Task: estimate the DFT (r2SCAN) result for interstitial Ar in TiAl3 [I4/mmm] (most stable site, Ar takes a site of Al and pushes that atom out, Ar next to 4 Ti and 8 Al, host Al displaced off the lattice sites).
Answer: Bader charge on Ar -0.32 e and Ar Bader volume 16.8 Å3

Task: estimate the r2SCAN+rVV10 result for one Ar atom in a-Zr2Al2O7 (at one cell's bottleneck, in a ring of 6 Zr and 6 O atoms, centred 1.05 Å from the nearest atom of the undisturbed glass, closest contact Ar to O 2.49 Å, at the transition state) (remark: a learned potential made the glass; bonds of the glass change; one of the path's saddles is unconfirmed, so the barrier may be too low; a lower path may be missing).
Answer: Bader charge on Ar -0.04 e, greatest distance moved by any atom of the glass 1.65 Å, host strain energy 4.72 eV and residual strain energy after gas removal 0.20 eV

Task: estimate the DFT (r2SCAN) result for Ar interstitial migration in Al3 Ni2 [P-3m1, #164] (top of the in-plane migration barrier, (001) plane, Ar in a 8Al+4Ni environment, host Al off-lattice).
Answer: Bader charge on Ar -0.38 e and Ar Bader volume 15.9 Å3